bare (10-10) face of GaN, F atom (bonded to N of the surface) of reacted SF6 (split into F3S (on N), F (on N) and 2 × F (on Ga)), adsorbate coverage of 1.01 per nm²
functional: r²SCAN+rVV10
remark: other products may be lower
F(adsorbate)-N(surface) bond distance: 1.47 Å
height relative to the topmost heavy atom of the surface before adsorption: 1.2 Å